DFT results

compound, symmetry, functional, r2SCAN gap without the coupling [eV], experiment
(NH4)2PdCl6, Fm-3m, DFT-r2SCAN, 1.22, -
K5SnSb3, P2_1/c, DFT-r2SCAN, 0.88, -
LiPb2IO6, C2/m, DFT-r2SCAN, 3.22, -
beta-GaS, P63/mmc, DFT-r2SCAN, 1.94, band gap 2.5 eV
Na2Sc2ZrSe6, C2/m, DFT-r2SCAN, 1.28, -
KTlAgCl3, P2_1/m, DFT-r2SCAN, 2.84, -
C7H6BNO3, P2_1/c, DFT-r2SCAN, 3.52, -
pyridine iodine monochloride, P-1, DFT-r2SCAN, 1.75, -
BaBe2(BO3)2, C2/c, DFT-r2SCAN, 6.32, -
RbTlCdBr6, P312, DFT-r2SCAN, 2.02, -
La4Zr3O12, P1, DFT-r2SCAN, 4.38, -
C16H16N4O4, P-1, DFT-r2SCAN, 2.86, -
La2AgInTe5, Cmc2_1, DFT-r2SCAN, 0.79, -
LiVO2(IO3)2, P2_1/c, DFT-r2SCAN, 3.05, -
C13H22O4, P-1, DFT-r2SCAN, 5.81, -
Cs3Sn2Br5Cl2, I4/mmm, DFT-r2SCAN, 1.02, -